1. orthorhombic Sn₂GeSiO₈ [Cmm2], +3% (010) biaxial strain: GGA-PBE lowest zone-centre optic mode frequency (negative when imaginary) 73.89 cm⁻¹
2. HfTiNb2N4 [P2/m]: PET-OMat-S (machine-learned potential) Hill shear modulus 115.8 GPa, E_VRH 305.1 GPa
3. hexagonal AlIn₂ScO₆ [P-6m2]: MACE-MPA-0+D3(BJ) (machine-learned potential) B0 165 GPa
4. orthorhombic V₂TiHfO₈ [C222], cell parameters taken from HfTiZr₂O₈: r²SCAN magnetization M 0.17 μB/atom